Simulation summary

MoPt2-type WPt2 | HISS | lowest optical phonon at the zone centre (negative if imaginary): 118.2 cm⁻¹